Computed values

Within RPBE on r2SCAN geometries, dissolved Ca in Ir [Fm-3m] (remark: the same calculation in r2SCAN missed its lab check on differences between solutes) is found to have an equilibrium activation enthalpy of vacancy-assisted diffusion, with its most stable site as the zero of energy of 3.43 eV.